According to r2SCAN meta-GGA, Ti3Ta2Ru5 (space group P2/m, No. 10) has an average distance from Ta to its 14 nearest neighbors of 2.878 Å. According to DFT (PBE), Ta5NbHgSn (space group Pmm2, No. 25) has an average distance from Ta to its 14 nearest neighbors of 3.086 Å.